Simulation summary

formula & functional & remark & reaction enthalpy at 298 K [kJ/mol] \\
\hline
gas-phase abstraction Ru(C2H5)Cp(CO)2 + F → Ru(C2H4)Cp(CO)2 + HF & r2SCAN-D4//ωB97X-D3(BJ) & the same calculation in ωB97M-V missed its lab check on transition metals' reaction enthalpies & -195.8 \\
gas-phase ligand exchange via proton transfer NbCl$_5$ + CH$_3$C(O)OH → Nb(CH$_3$C(O)O)Cl$_4$ + HCl & r2SCAN-D4//ωB97X-D3(BJ) & the same calculation in ωB97M-V missed its lab check on transition metals' reaction enthalpies & -30.4 \\